Simulation summary

When the Be-Ca pair (Be_Ga–Ca_Ga) in wurtzite gallium mononitride (μ_tot(q = 0) = 0 μB, μ_tot(q = -1) = 1 μB) is calculated with r²SCAN (remark: one vibration describes it poorly; such values missed their lab check), the accepting-mode phonon energy ħΩ for charge state 0, along the 0/-1 configuration coordinate is 49 meV and the accepting-mode phonon energy ħΩ for charge state -1, along the 0/-1 configuration coordinate is 55 meV.
When a near-interface hydrogen interstitial in Al2O3/4H-SiC(0001) (0.4 Å into a-Al2O3 from interface 2 (C-face 4H-SiC(000-1)/Al2O3), coordinated by 1 C in charge state +1, by 1 C in charge state -1) is calculated with TASK (remark: one site in one model; includes a wider rearrangement of the stack; the H stays a proton, with its electrons on the stack's own atoms; the same calculation in HSE06 missed its lab check), the effective correlation energy U_eff at charge state 0 is -4.00 eV.
When a surface O atom (bonded to H and 2 Hf; 0.1 Å above the adsorbate-free surface's top heavy atom) beside reacted H2O2 (split into HO2 (on Hf) and H (on O)) on clean monoclinic HfO2(001) surface (areal coverage of 0.95 per square nanometer) is calculated with r²SCAN on r²SCAN+rVV10 geometries (remark: the surface is metastable, as it has a lower form; other products may be lower), the O Bader charge (ground state) is -1.30 e and the Bader charge of O with the core hole (hole charge included) is -0.79 e.
When an O atom (bonded to 3 Ga; 3.45 Å from the defect) at an O vacancy (charge 0; the missing O was bonded to 3 Ga; nearest metals Ga at 1.7 Å, Ga at 1.7 Å, Ga at 2.1 Å, Ga at 3.1 Å and Ga at 3.2 Å) in amorphous Ga2O3 is calculated with r²SCAN (remark: not checked against measurements; a learned potential made the glass; with the core hole its sign may differ), the initial-state ΔBE(O 1s) vs. the O mean in the defect-free film is -0.28 eV and the O 1s binding energy shift without final-state effects, relative to the same atom in the absence of the defect is -0.36 eV.
When an interstitial Co atom in TaN (tantalum(III) nitride) (P-62m, no. 189) is calculated with RPBE on r²SCAN geometries (remark: not checked against measurements; may not be converged with the cell's size), the solution energy of Co relative to bulk Co is 5.39 eV.
We ran r²SCAN on an In atom (bonded to 6 O; 3.34 Å from the defect) at an O vacancy holding two H (charge +2; as one H on metal and a hydroxyl; the missing O was bonded to 1 In and 2 Ga; nearest metals Ga at 1.8 Å, Ga at 2.0 Å, In at 2.6 Å, In at 3.3 Å and In at 3.3 Å) in amorphous indium gallium oxide with an atomic In:Ga ratio of 2:1 (remark: such values missed their lab check, which had only other elements; a learned potential made the glass; includes a lasting rearrangement of the glass) and found that its C_Q(¹¹⁵In) is 122 MHz and its electric field gradient asymmetry parameter is 0.12.
We ran HSE06 on r²SCAN geometries on an O atom (bonded to 3 In; to 4 In without the defect; 3.82 Å from the defect) at interstitial H (charge +1; as a hydroxyl; nearest metals Zn at 2.6 Å, In at 2.7 Å, In at 3.0 Å, In at 3.0 Å and In at 3.0 Å) in amorphous In-Ga-Zn-O (In:Ga:Zn = 2:1:1) (remark: such values missed their lab check; a learned potential made the glass; includes a lasting rearrangement of the glass) and found that its ¹⁷O quadrupolar coupling constant C_Q is 4.53 MHz.
We ran HSE06 on r²SCAN+rVV10 geometries on polar o-Hf0.5Zr0.5O2 with 6.25% of the cations replaced by Ba and 3.12% of the O sites left vacant as compensation (epitaxially strained to the (111) plane of the polar phase at +2% biaxial strain, in its own lowest-energy orientation, single Hf15Zr15Ba2O62 SQS) (remark: not checked against measurements; the polar phase is strongly distorted; the best-oriented polar phase is strongly distorted) and found that its relative energy (polar Pca2_1 film = 0) is 0.0 meV per formula unit.
We ran RPBE on r²SCAN+rVV10 geometries on a shorted capacitor of wurtzite Al0.67Sc0.33N (0001) between Pt(111) electrodes (8 cation planes thick, ordered alloy with zigzag chains of the rarer cation, fcc Pt strained to fit the film, single domain, with 1/3 F added for each outermost cation at its top interface, at the bottom electrode) (remark: the same calculation in r2SCAN+rVV10 missed its lab check; an interface reacted; includes any change in the interface's bonding) and found that its change in the interfacial barrier EC − EF on ferroelectric switching (P away from minus toward the electrode) is -0.43 eV.
When a t-HfO2 (101) slab in vacuum (P42/nmc, 6 cation layers) (indexed on a 3.6 × 3.6 × 5.2 Å cell, with 2 H2O taken up on each face, doped with 1 La for Hf and 1 interstitial H per 45 Å² cell, dopants in the middle layers) is calculated with r²SCAN+rVV10 (remark: not checked against measurements), the average ECN of La is 7.7, the average La–ligand distance in the first coordination shell is 2.441 angstrom, the average atoms-in-molecules (AIM) charge on lanthanum is 2.15 e, the shortest La–H distance is 2.91 angstrom and the average change in the vectors between bonded atoms far from any dopant is 0.07 angstrom.
When wurtzite Zn0.67Mg0.33O:Na (8.33% of cation sites) with compensating O vacancies (4.17% of O sites) (cell and ions relaxed to zero stress, single Zn28Mg16Na4O46 SQS cell) is calculated with r²SCAN+rVV10, the crystal density is 4.397 g/cm^3, the effective frequency of polar phonons polarized perpendicular to c is 415 cm-1 and the effective polar phonon frequency parallel to c is 385 cm-1.
We ran LAK with a full core hole on r²SCAN geometries on the O atom (of those within 4 Å) whose 1s level changes most at an O vacancy (charge +2) in amorphous In-Ga-Zn-O (In:Ga:Zn = 2:3:1) (remark: such values missed their lab check; a learned potential made the glass; some sites include a lasting rearrangement of the glass) and found that its shift in the O K-edge onset energy relative to the same atom in the defect-free structure, highest value among 36 sites is 0.95 eV, its 1σ(ΔE_onset) for O K-edge absorption over 36 sites is 0.50 eV, its mean shift of the O K-edge absorption onset for the 8 sites coordinated by 2 In and 1 Ga, relative to the same atom in the defect-free structure is -0.28 eV, its averaged shift in the absorption threshold energy of the O K edge relative to the same atom without the defect, 5 sites bonded to 2 In, 1 Ga and 1 Zn is 0.13 eV, its mean shift of the O K-edge absorption onset for the 7 sites coordinated by 1 In and 2 Ga, relative to the same atom in the defect-free structure is 0.15 eV and its averaged shift in the absorption threshold energy of the O K edge relative to the same atom without the defect, 4 sites bonded to 1 In, 2 Ga and 1 Zn is 0.02 eV.
When a Co-for-Al substitution in sapphire (aluminum(III) oxide) (charge -1, spin 3/2, about C3 symmetry, nucleus: Co with 6 O at 1.97 to 2.14 Å, part of the defect and with the most spin) is calculated with PBEsol on HSE06 geometries, the site spin magnetisation (Voronoi-cell integration) is 2.557 electrons.
When an interstitial B atom in diamond-cubic germanium (q = -1, defect density 1×10²⁰ cm⁻³, without phonon-carrier scattering) is calculated with PBEsol (partly with r²SCAN force constants) + T-matrix and Boltzmann transport (remark: the same calculation in r2SCAN missed its lab check on dopants that give free carriers; rough, as its electronic state depends on the k-points; the host's gap nearly or wholly closes in this functional; sensitive to a small gap between the defect's levels), the ⟨τph-def⁻¹⟩ at 0.5 THz is 0.17 ns⁻¹, the ⟨τph-def⁻¹⟩ at 1 THz is 4.8 ns⁻¹, the ⟨τph-def⁻¹⟩ at 1.5 THz is 120 ns⁻¹, the ⟨τph-def⁻¹⟩ at 2 THz is 89 ns⁻¹, the ⟨τph-def⁻¹⟩ at 3 THz is 83 ns⁻¹ and the ⟨τph-def⁻¹⟩ at 4 THz is 55 ns⁻¹.
We ran optB86b-vdW on a parallel two-layer stack with GaSe (AbbA) below and CdCl2 (BcA) above (site order bottom to top, uppercase = anion, coherently strained layers) (remark: not checked against measurements; sensitive to the choice of valence shells) and found that its distance from the top atomic plane of the lower layer to the bottom atomic plane of the upper layer is 3.127 angstrom.
We ran PBEsol on r²SCAN geometries on interstitial Na in TiC (Fm-3m) (remark: not checked against measurements; it pushes an atom of C off its site) and found that its solution energy of Na relative to bulk Na is 7.15 eV.
We ran r²SCAN with half a core hole on an O atom (of a hydroxyl; neighbours Ga at 1.92 Å (which has 4 O), Zn at 2.01 Å (4 O), Zn at 2.28 Å (5 O); H at 1.025 Å; 1.02 Å from the defect) at interstitial H (charge +1; as a hydroxyl; nearest metals Ga at 2.2 Å, Ga at 2.4 Å, Zn at 2.5 Å, Zn at 2.7 Å and Zn at 2.9 Å) in amorphous gallium zinc oxide with an atomic Ga:Zn ratio of 1:2 (spectral broadening 1 eV, measured ZnO peak used as the energy calibration standard) (remark: not checked against measurements; a learned potential made the glass) and found that its O K-edge XANES peak height (absolute cross section, peak 1 of 2) is 1.14 Mb and its absolute height of the 2nd of 2 peaks in the oxygen K-edge absorption spectrum is 1.38 Mb.
When an O atom (bonded to 4 In at 2.10 to 2.33 Å) in amorphous indium zinc oxide with an atomic In:Zn ratio of 5:1 (pristine structure from quench run 6) is calculated with LAK on r²SCAN geometries (remark: such values missed their lab check; a learned potential made the glass), the ¹⁷O quadrupolar coupling constant C_Q is 3.13 MHz.
When the band of the N-H stretch of NH bonded to two Si (one mode per cell) at the reacting site after the step N-H* + HfI4 → N-HfI3* + HI on β-Si3N4(0001) with 6.0 NH2 and 6.0 NH per nm² (1.5 nm² cell) is calculated with rev-vdW-DF2 (remark: such values missed their lab check in r2SCAN+rVV10; the product may have lower forms), the harmonic frequency is 3411 cm-1.
We ran ωB97M-V/C-PCM//B3LYP-D4 with no outer waters on the addition of one H3SiO4⁻ ligand to [Sn(H3SiO4)(H2O)4]⁺ in water to form neutral [Sn(H3SiO4)2(H2O)2] with loss of 2 H2O (ligand, in any protonation state: silicate) (remark: the same calculation in ωB97M-V/SMD missed its lab check) and found that its log K for binding at 25 °C is 20.1.
We ran PBEsol ΔSCF on r²SCAN+rVV10 geometries on an F atom (bonded to Al of the surface; the higher in binding energy of 2 such) of reacted hexafluorobutadiene (split into 3 × F (on Al) and C4F3 (on Al and N)) on bare AlN(10-10) (coverage 1.08 per nm²) (remark: its lab check passed, but had no case like this; other products may be lower) and found that its binding energy Eb of the fluorine 1s level with respect to the vacuum level of the surface without adsorbates (calibrated to one measured line) is 689.28 eV.
We ran HSE06 on r²SCAN geometries on a Zn atom (bonded to 4 O; 2.43 Å from the defect) at interstitial H (charge +1; as a hydroxyl; nearest metals Zn at 2.4 Å, Ga at 2.5 Å, In at 2.6 Å, In at 2.8 Å and In at 2.9 Å) in amorphous In-Ga-Zn-O (In:Ga:Zn = 4:1:1) (remark: such values missed their lab check; a learned potential made the glass; the sign means little, as η is near 1) and found that its ⁶⁷Zn NMR quadrupolar coupling parameter C_Q is -21.5 MHz.
When the reaction Zr* + 4 F* + N2H4(g) → Zr vacancy + ZrF4(N2H4)(g) at a top Zr atom (originally bonded to 6 F; already out on the surface, 6.4 Å from its lattice site) on fluorinated m-ZrO2(-111) with 18.0 F/nm² (rebuilt surface, 1.33 nm² simulation cell) is calculated with RPBE//r²SCAN+rVV10 (remark: not checked against measurements; the surface has many rebuilt forms, and lower ones may exist; the surface is metastable, as it has a lower form), the overall reaction energy per atom removed is 0.24 eV.
When a single Zr adatom at an A step (with a square microfacet) of Al(111) is calculated with transition-state theory on PBEsol with r²SCAN+rVV10's prefactor (remark: the same calculation in r2SCAN+rVV10 missed its lab check on barriers; the adatom is metastable, as it's lower once it enters or rearranges the surface), the terrace site-to-site jump frequency per path at 25 °C is 5.4e+09 s⁻¹, the terrace site-to-site jump frequency per path at 100 °C is 1.8e+10 s⁻¹ and the terrace site-to-site jump frequency per path at 250 °C is 6.9e+10 s⁻¹.